Compound  Symmetry  Case  Functional  Remark  Result
AgC2KN2  No. 166  -  DFT (r2SCAN)  -  effective mass of electrons 0.80 mₑ
MnS4Y2  No. 227  +3% uniaxial strain along [001]  mBEEF  -  direction-averaged hole mass m_h (harmonic mean) 0.601 mₑ; max. atomic spin moment m_s 4.492 μB; energy difference ΔE with respect to the unstrained lattice 4.672 meV/atom; axial stress under uniaxial loading (tensile positive) 2.028 GPa
CuAl2S3I  Cm  +3% uniaxial strain along [100]  PET-MAD-S 1.6 (machine-learned potential)  -  volume 22.8 Å³ per atom
AsScSeTe2  No. 166  -  rev-vdW-DF2  -  density of electronic states g(E) within roughly 0.2 eV on either side of the Fermi level 0.180 states/eV per atom
ordered Ba0.5Sr0.5Tl2O2  No. 10  -  hybrid DFT (HSE06)  -  calculated minimum vertical band gap 2.404 eV; direction-averaged hole mass m_h (harmonic mean) 0.556 mₑ
RuZn2Zr3  No. 139  I4/mmm order with 56% unlike pairs  MACE-MPA-0 (machine-learned potential)  -  total energy with respect to the P4/mmm-ordered phase 24.20 meV/atom
Ge5MoRh4  P4/mmm  -  DFT (r2SCAN)  -  density of electronic states g(E) within roughly 0.2 eV on either side of the Fermi level 0.605 states/eV per atom
Mg4MnSTe4  No. 82  -  mBEEF  doubtful  effective mass of electrons 1.84 mₑ
Mg2O3Zn  No. 164  -  DFT (PBEsol)  -  volume 9.5 Å³ per atom
O5Pr2S2Zr2  No. 139  +1.5% biaxial strain in the (001) plane  DFT (PBEsol)  -  (001) out-of-plane strain -1.338 %
KYHfTiO6  F-43m  at 4 GPa  DFT (r2SCAN)  doubtful  direction-averaged hole mass m_h (harmonic mean) 1.213 mₑ
AgPd2Sn6  No. 12  -  DFT (PBEsol)  -  heat of formation -0.25 eV per atom
Mg2Pb5Se2Te5  No. 160  -  MACE-MPA-0 (machine-learned potential)  -  VRH shear modulus G 20.77 GPa; Young's modulus (Voigt–Reuss–Hill average) 53.48 GPa; elastic stiffness constant C11 64.38 GPa; elastic stiffness constant C12 27.72 GPa; elastic stiffness constant C13 31.82 GPa; elastic stiffness constant C33 66.81 GPa
MgNa2SnTe4  No. 82  -  DFT (PBEsol)  -  volume 36.0 Å³ per atom
Al2Ho  No. 227  -  MACE-MPA-0 (machine-learned potential)  not the ground state  heat of formation -0.52 eV per atom
Ba3O9Ru2Sc  No. 164  -  TM  -  total magnetic moment per atom 0.00 μB/atom
DyPtSb  No. 119  -  MACE-MPA-0 (machine-learned potential)  -  volume 23.9 Å³ per atom
TaV4Zr  No. 8  -  PET-OMAD-S (machine-learned potential)  -  volume 15.2 Å³ per atom
ordered Al0.25Ga0.75Te0.25Se0.25S0.5  No. 1  P1 order with 50% unlike pairs  HSE06+D3  -  calculated bandgap energy 1.93 eV
Y5N  R-3m  -  DFT (PBEsol)  -  lowest zone-center optical phonon frequency (negative if imaginary) 33.63 cm-1
rutile tungsten(IV) oxide  No. 136  +1% biaxial strain in the (100) plane, other dimensions held  hybrid DFT (HSE06)  -  calculated bandgap energy 0.00 eV
quaternary Heusler CrFeCoGe  F-43m  -  PBEsol+SOC  -  density of electronic states g(E) within roughly 0.2 eV on either side of the Fermi level 0.755 states/eV per atom; max. atomic spin moment m_s 1.721 μB; largest orbital moment magnitude on any atom 0.030 μB
HfSnSe4  P-3m1  +2% biaxial strain in the (0001) plane  rev-vdW-DF2  -  volume 26.4 Å³ per atom
ordered Cd0.2Hg0.4Zn0.4S  No. 160  -  DFT (r2SCAN)  -  effective mass of electrons 0.11 mₑ